ordered Ga0.5Al0.5As0.5Sb0.5 (space group P3m1) / DFT-r2SCAN / computed band gap 0.00 eV
CuCrHfSe4 (space group P2/m), neutral Cu-on-Cr antisite defect (Cu_Cr), supercell size: 28 atoms / DFT-r2SCAN / net spin moment of the cell 8.962 μB / largest spin moment on one atom 3.083 μB
HfSSe (space group P3m1) / HSE06@PBE / computed band gap 1.32 eV
MgSiN2 (space group P3m1), C substituting for N (4-fold site), 1 in 18 / DFT-PBE / net spin moment of the cell 1 μB / largest spin moment on one atom 0.316 μB